CsI (space group P63/mmc) by DFT-PBEsol → computed energy gap 3.81 eV; vs measured: CsI (Pm-3m): band gap = 6.37 eV
SnCr$_2$FeO$_6$ (space group R3) by AM05 → magnetic moment per atom 0.20 Bohr magnetons per atom